Calculated properties

With CCSD(T)//PBE0-D3(BJ), we obtain for the gas-phase reaction TaCl2(OH)3 → TaCl(OH)3 + Cl a bond dissociation enthalpy at 298 K of 416.1 kJ mol⁻¹.
Calculations on a surface Ru atom (bonded to 9 Ru, and to 2 C and Mo of the adsorbate; 0.2 Å above the adsorbate-free surface's top heavy atom; one of 2 alike) beside reacted Mo(C6H6)2 (split into C12H10Mo (on Ru) and 2 × H (on Ru)) on pristine Ru(0001) (θ = 0.99 nm⁻²) with r²SCAN ΔSCF on r²SCAN+rVV10 geometries (remark: its lab check passed, but had no case like this; other products may be lower) yield an EB(Ru 3d5/2) (EF = 0, calibrated to one experimental line) of 279.75 eV, a Ru 3d5/2 core-level shift with respect to the substrate line of -0.25 eV, an initial-state contribution to the substrate-referenced ruthenium 3d5/2 binding-energy shift of -0.26 eV and a Ru 3d5/2 core-level shift from the substrate line (final-state part only) of 0.01 eV.
With r²SCAN+rVV10, we obtain for WF6 adsorbed on amorphous HfO2 with 6.7 OH per nm² (1.19 nm² cell) (remark: includes a rearrangement of the surface; one patch of a glass that a learned potential made) a d_min(W_molecule–O_surface) of 1.77 angstrom, a d_min(F_molecule–Hf_surface) of 2.14 angstrom, a d_min(F_molecule–H_surface) of 1.88 angstrom, a maximum relative elongation of the molecule's W–F bonds on adsorption of 15 % and a sum of the Bader net atomic charges over the adsorbed molecule of -0.60 e.
Calculations on the reaction N-H* + MoCl5 → N-MoCl4* + HCl at a full inhibitor layer of 1,2-ethanedithiol (bound by ethanedithiol + NH2* → C2H5S2* + NH3; 3.4 per nm²), less one molecule per cell, on a-Si3N4 surface bearing 4.3 NH2 groups and 4.3 NH groups per nm² (at a gas pressure of 10 Pa, in a 1.16 nm² simulation cell) with transition-state theory on rev-vdW-DF2//r²SCAN+rVV10 (remark: not checked against measurements; an unconfirmed saddle; its edge-sharing tetrahedra may be unusually reactive; one patch of a glass that a learned potential made; the reference layer relaxed to a lower form; the separated products may be too high; the slab has a lower form; with estimated vibrations) yield a log10 of the site-normalised net rate (s⁻¹) at 250 °C, parallel reactions not considered of -3.4, a log10 of the site-normalised net rate (s⁻¹) at 400 °C, parallel reactions not considered of -3.1 and a log10 of the site-normalised net rate (s⁻¹) at 550 °C, parallel reactions not considered of -2.9.
With ωB97X-D3(BJ), we obtain for gaseous W(OMe)3⁻ (triplet, anion of: trimethoxotungsten) a zero-point vibrational energy of 3.343 eV.
Calculations on the reaction N(g) → N(surface) on N adsorbed on clean Ir(111), coverage 11.8 nm⁻² (surface unit cell of 0.76 nm²) with RPBE//r²SCAN+rVV10 (remark: r2SCAN+rVV10 missed its lab check) yield a mean energy change of the reaction on going from zero to this coverage of -4.11 eV.
Calculations on P on Ga's site in zinc-blende GaAs [F-43m] (charge +2, atom: Ga with 4 As at 2.43 to 2.53 Å, 4.0 Å from the defect) with r2SCAN yield a net Bader charge on Ga in the ground state of 0.66 e and a Bader charge difference Δq of Ga (defective minus pristine crystal) of -0.01 e.
With PBEsol, we obtain for Mo65Al35 (amorphous) (structure obtained by quenching the liquid) (remark: a learned potential made the glass) a volumetric mass density of 7.75 g/cm³.
Calculations on GaN in the flat-layer P6_3/mmc-type hexagonal structure (planarity imposed), 4.17% of cation sites occupied by Yb (0 GPa, Ga46Yb2N48 quasirandom supercell, single configuration) with r²SCAN+rVV10 yield an average volume per cation of 22.54 Å³ and a c/a of 1.411.
With scalar-relativistic LDA, we obtain for an isolated pair of neutral Br and Pb atoms (lowest electronic state found, classical scattering by the repulsive part of the potential, by centre-of-mass energy) (remark: not checked against measurements) a transport cross section at 100 eV of 5.30 Å², a transport cross section at 300 eV of 3.41 Å², a transport cross section at 1000 eV of 1.95 Å² and a transport cross section at 3000 eV of 1.06 Å².
Calculations on an In atom (bonded to 6 O; 2.53 Å from the defect) at interstitial H (charge +1; as a hydroxyl; nearest metals Zn at 2.5 Å, Zn at 2.5 Å, In at 2.5 Å, Ga at 2.8 Å and Ga at 2.8 Å) in amorphous In-Ga-Zn-O (In:Ga:Zn = 4:2:3) with r2SCAN (remark: such values missed their lab check, which had only other elements; a learned potential made the glass) yield a ¹¹⁵In quadrupole coupling C_Q (eQV_zz/h) of -369 MHz and a quadrupolar asymmetry parameter ηQ of 0.27.
With PBE0-D3(BJ)//ωB97X-D3(BJ), we obtain for the reactant complex of the gas-phase oxidative addition CoCp(CO) + H2O → CoHCp(OH)(CO) (triplet multiplicity) (remark: not checked against measurements) an enthalpy relative to the separated reactants at 298 K of -28.2 kJ mol⁻¹.
Calculations on gaseous InCl3(NH3) (name: amminetrichloroindium) with binary-encounter-Bethe (BEB) theory on Hartree-Fock orbitals with an ωB97M-V threshold (remark: not checked against measurements) yield an electron-impact TICS at 12 eV of 0.290 Å², an electron-impact TICS at 15 eV of 2.40 Å², an electron-impact TICS at 20 eV of 6.08 Å², an electron-impact TICS at 30 eV of 10.9 Å², an electron-impact TICS at 50 eV of 15.0 Å² and an electron-impact TICS at 70 eV of 15.9 Å².
With r²SCAN+rVV10, we obtain for the ligand transfer F* + Al(CH3)3 → CH3* + AlF(CH3)2, which hands CH3 to a top Ga atom (originally bonded to 5 F) on fivefold site on the (01-12) surface of GaF3 (surface unit cell of 2.01 nm²) (remark: this method missed its lab check on barriers; no saddle was found; the barrier from the intact adsorbed state is unknown) a forward activation energy, relative to the initial state (IS) of 0.00 eV and an effective barrier including desorption, defined as the largest rise from any state to a later state of 2.01 eV.
Calculations on the F adatom on the mixed Al/Ir-terminated IrAl(110) surface (most favorable site, 2.0 F atoms nm⁻²) with rev-vdW-DF2 (remark: has an imaginary mode, so a lower structure may lie near) yield a signed vertical distance of F above the clean slab's top atoms of 2.18 angstrom, a closest fluorine–aluminum contact distance of 1.69 angstrom and a partial charge on F from Bader analysis of -0.85 e.
Calculations on the etch step (*O)2SiF(OH) + HF(g) + H2O(g) → (*O)SiF2(OH) + *OH + H2O(g) (HF breaking the Si-O back bond, with H2O as the proton's relay) on amorphous SiO2 surface with an OH density of 4.1 nm⁻² (starting geometry around one Si atom: Si-F bond of 1.59 Å, Si-O bonds of 1.59, 1.61 and 1.63 Å, in a cell of 1.45 nm²) with RPBE//r²SCAN+rVV10 (remark: r2SCAN+rVV10 missed its lab check on barriers; a better way to the gas may need less; one patch of a glass that a learned potential made; one site of one small amorphous model; the reference surface relaxed to a lower form; the surface is metastable, as it has a lower form) yield an effective barrier including desorption, defined as the largest rise from any state to a later state of 0.64 eV.